With DFT (LDA), we obtain for TaIrNiZn (space group I-4m2) (remark: doubtful: it includes the strain energy of another functional's geometry) a formation energy per atom of -0.4 eV per atom.